Computed values

According to hybrid DFT (HSE06), Zn on Si's site near the interface of pseudomorphic Si0.75Ge0.25 on Si(001) (Δz = 2.0 Å into Si from interface 1, site with coordination 4 (all Si)) (remark: one site in one model; this method missed its lab check) has a vertical trap level above E_V of Si0.75Ge0.25, charge state -1 → -2 of 0.54 eV, a relaxation energy after the vertical transition from charge -1 to -2 of 0.13 eV, a vertical trap level above E_V of Si0.75Ge0.25, charge state -2 → -1 of 0.29 eV, a relaxation energy after the vertical transition from charge -2 to -1 of 0.12 eV and an offset ΔQ of the potential energy minima in the configuration coordinate diagram, -1/-2 of 1.8 amu^½ Å.
At the hybrid DFT (HSE06) level, a Si vacancy near the interface of SiO2 on Si0.75Ge0.25(001) strained to Si (3.5 Å into the Si0.75Ge0.25 from interface 1, at a site bonded to 1 Ge + 3 Si) (remark: one site in one model; a nearby site is lower; a lower state of another sort isn't counted; includes a wider rearrangement of the stack; not converged with the cell's size; this method missed its lab check) shows a vertical trap level above E_V of Si0.75Ge0.25, charge state 0 → -1 of 0.59 eV, a relaxation energy after the vertical transition from charge 0 to -1 of 0.17 eV, a vertical trap level above E_V of Si0.75Ge0.25, charge state -1 → 0 of 0.27 eV, a relaxation energy after the vertical transition from charge -1 to 0 of 0.16 eV and an offset ΔQ of the potential energy minima in the configuration coordinate diagram, 0/-1 of 2.3 amu^½ Å.
According to hybrid DFT (HSE06), a Ge vacancy near the interface of HfO2/SiO2 on Si0.75Ge0.25(001) pseudomorphically strained to Si (interface 4 (lower Si0.75Ge0.25 (001) vs SiO2), 1.7 Å into Si0.75Ge0.25, site with 4 Si bonds) (remark: one site in one model; one charge is only metastable; the defect moves or rebonds away from this site; its rebonding leaves an atom further out short of a bond; not converged with the cell's size; this method missed its lab check) has a vertical trap level above E_V of Si0.75Ge0.25, charge state +2 → +1 of -0.10 eV, a relaxation energy after the vertical transition from charge +2 to +1 of 0.14 eV and an offset ΔQ of the potential energy minima in the configuration coordinate diagram, +2/+1 of 2.8 amu^½ Å.